PBEsol+DMFT at 600 K with no U on the anions, paramagnetic, at long wavelengths run on CaMnGe2O6 (C2/c) finished: long-wavelength refractive index from DMFT = 1.95
PBEsol+DMFT at 600 K with no U on the anions, paramagnetic, at long wavelengths run on hexagonal FeInO3 finished: long-wavelength refractive index from DMFT = 2.09
r2SCAN+DMFT at 600 K with no U on the anions, paramagnetic, at long wavelengths run on spinel Ni2GeO4 finished: long-wavelength refractive index from DMFT = 2.00
r2SCAN+DMFT at 600 K with no U on the anions, paramagnetic, at long wavelengths run on orthorhombic Ni3(AsO4)2 finished: long-wavelength refractive index from DMFT = 1.971
PBEsol+DMFT at 600 K with no U on the anions, paramagnetic, at long wavelengths run on FeTiSbO6 (P4_2nm, tetragonal) finished: long-wavelength refractive index from DMFT = 2.406
PBEsol+DMFT at 600 K with no U on the anions, paramagnetic, at long wavelengths run on Fe2O3 (iron oxide) (Ia-3, cubic) finished: long-wavelength refractive index from DMFT = 1.92; vs experiment: Fe2O3 (α, hematite, R-3c): refractive index = 2.9 (rounded value)
r2SCAN+DMFT at 600 K with no U on the anions, paramagnetic, at long wavelengths run on Ca2MnO4 (calcium manganese oxide) (I4/mmm, tetragonal) finished: long-wavelength refractive index from DMFT = 2.36
PBEsol+DMFT at 600 K with no U on the anions, paramagnetic, at long wavelengths run on Ba2CoGe2O7 (P-42_1m, tetragonal) finished: long-wavelength refractive index from DMFT = 1.87
r2SCAN+DMFT at 1000 K with no U on the anions, paramagnetic, at long wavelengths run on MgRuF6 (magnesium ruthenium fluoride) (R-3, rhombohedral), double counting: following, bands: r2scan, kelvin: 1000, wavelength: 633 finished: long-wavelength refractive index from DMFT = 1.65
r2SCAN+DMFT at 600 K with no U on the anions, paramagnetic, at long wavelengths run on NiSeO4 (Cmcm, orthorhombic) finished: long-wavelength refractive index from DMFT = 1.91
r2SCAN+DMFT at 600 K with no U on the anions, paramagnetic, at long wavelengths run on CaLaCrTiO6 (Pc, monoclinic) finished: long-wavelength refractive index from DMFT = 2.257
PBEsol+DMFT at 600 K with no U on the anions, paramagnetic, at long wavelengths run on quadruple perovskite YMn3Al4O12 finished: long-wavelength refractive index from DMFT = 2.162